{"formula": "Ca2InGa", "sg": "Fm-3m", "xc": "r²SCAN", "enthalpy of formation [eV/atom]": -0.51}
{"formula": "Hf2ZrIrN", "sg": "Cmcm", "xc": "r²SCAN", "enthalpy of formation [eV/atom]": -1.30}
{"formula": "intermetallic ScCoNi", "sg": "#74", "xc": "r²SCAN", "enthalpy of formation [eV/atom]": -0.35}
{"formula": "BaPtZn3", "sg": "Pm-3m", "xc": "r²SCAN", "enthalpy of formation [eV/atom]": -0.51}
{"formula": "Ca1 Fe1 O10 Si4", "sg": "#130", "xc": "r2SCAN+U", "enthalpy of formation [eV/atom]": -2.99}
{"formula": "strontium gallium germanide Sr₃Ga₂Ge₄", "sg": "#12", "xc": "r²SCAN", "enthalpy of formation [eV/atom]": -0.58}
{"formula": "B1 Hf2 Te1", "sg": "#166", "xc": "r²SCAN", "enthalpy of formation [eV/atom]": -0.80}
{"formula": "intermetallic Hf₃Ru₂Au", "sg": "#123", "xc": "r²SCAN", "enthalpy of formation [eV/atom]": -0.70}
{"formula": "MgNiPdF6", "sg": "P42nm", "xc": "r2SCAN+U", "enthalpy of formation [eV/atom]": -2.51}
{"formula": "intermetallic BaZn₃", "sg": "#59", "xc": "r²SCAN", "enthalpy of formation [eV/atom]": -0.22}
{"formula": "Co2 Ni3 O24 P6 Sb1", "sg": "#1", "xc": "r2SCAN+U", "enthalpy of formation [eV/atom]": -1.90}
{"formula": "Ca1 Ge1 Li2 Se4", "sg": "#121", "xc": "r²SCAN", "enthalpy of formation [eV/atom]": -1.24}
{"formula": "indium vanadium oxide InV₂O₆", "sg": "#5", "xc": "r2SCAN+U", "enthalpy of formation [eV/atom]": -2.24}
{"formula": "NiRh3Zn6", "sg": "P21/m", "xc": "r²SCAN", "enthalpy of formation [eV/atom]": -0.37}
{"formula": "lanthanum rhodium antimonide LaRhSb", "sg": "#194", "xc": "r2SCAN+rVV10", "enthalpy of formation [eV/atom]": -1.06}
{"formula": "As3 Ba6 O1", "sg": "#36", "xc": "r2SCAN+rVV10", "enthalpy of formation [eV/atom]": -1.54}
{"formula": "C₁₂H₁₁NO₃S₂", "sg": "#4", "xc": "r2SCAN+rVV10", "enthalpy of formation [eV/atom]": -0.14}
{"formula": "intermetallic Mn₂VGa", "sg": "#123", "xc": "r²SCAN", "enthalpy of formation [eV/atom]": -0.29}
{"formula": "half-Heusler HfCoSb", "xc": "r²SCAN", "enthalpy of formation [eV/atom]": -0.69}
{"formula": "titanium manganese silicide TiMnSi", "sg": "#62", "xc": "r²SCAN", "enthalpy of formation [eV/atom]": -0.65}
{"formula": "francium sodium iron chloride FrNaFe₂Cl₈", "sg": "#12", "xc": "r2SCAN+U+rVV10", "enthalpy of formation [eV/atom]": -1.44}
{"formula": "K6 Po2 Se1", "sg": "#71", "xc": "r2SCAN+rVV10", "enthalpy of formation [eV/atom]": -1.13}
{"formula": "intermetallic Sc₆Fe₂Al", "sg": "#71", "xc": "r²SCAN", "enthalpy of formation [eV/atom]": -0.13}
{"formula": "N4 O1 Sr8", "sg": "#216", "xc": "r2SCAN+rVV10", "enthalpy of formation [eV/atom]": -1.02}
{"formula": "Zn(HF)2(AsF6)2", "sg": "P-1", "xc": "r2SCAN+rVV10", "enthalpy of formation [eV/atom]": -2.22}
{"formula": "Al3 Cu2 Ni1 Sc2 Zr1", "sg": "#38", "xc": "r²SCAN", "enthalpy of formation [eV/atom]": -0.55}
{"formula": "Hf3Zr3TiN8", "sg": "R-3m", "xc": "r²SCAN", "enthalpy of formation [eV/atom]": -1.90}
{"formula": "uranium manganese antimonide U₃MnSb₅", "sg": "#193", "xc": "r²SCAN", "enthalpy of formation [eV/atom]": -0.59}
{"formula": "intermetallic YMg₁₆Al₁₂", "sg": "#217", "xc": "r²SCAN", "enthalpy of formation [eV/atom]": -0.07}
{"formula": "barium manganese indium iodide BaMnIn₂I₆", "sg": "#146", "xc": "r2SCAN+U+rVV10", "enthalpy of formation [eV/atom]": -0.99}
{"formula": "scandium manganese phosphide ScMn₄P₂", "sg": "#136", "xc": "r²SCAN", "enthalpy of formation [eV/atom]": -0.70}
{"formula": "intermetallic Ti₅Mn₂Ga", "sg": "#139", "xc": "r²SCAN", "enthalpy of formation [eV/atom]": -0.21}